DFT results

Calculations on a selenium-for-oxygen substitution in orthorhombic SrBi2Ta2O9 (space group Cmc21, #36) (at the 8b Wyckoff position with 1 Ta nearest neighbours, average distance 1.89 Å) with DD-RSH-CAM yield a distance from the Se atom to its nearest neighbour, O (charge +6) of 1.69 Å, a displacement of the Se atom from the lattice site (charge +6) of 1.35 Å, a distance from the Se atom to its nearest neighbour, Ta (charge 0) of 2.49 Å and a displacement of the Se atom from the lattice site (charge 0) of 0.75 Å.

Calculations on a selenium-for-fluorine substitution in trigonal YOF with DD-RSH-CAM yield a distance from the Se atom to its nearest neighbour, O (charge +5) of 1.69 Å, a displacement of the Se atom from the lattice site (charge +5) of 2.25 Å, a distance from the Se atom to its nearest neighbour, O (charge +1) of 1.83 Å, a displacement of the Se atom from the lattice site (charge +1) of 0.71 Å, a distance from the Se atom to its nearest neighbour, Y (charge -1) of 2.58 Å and a displacement of the Se atom from the lattice site (charge -1) of 0.16 Å.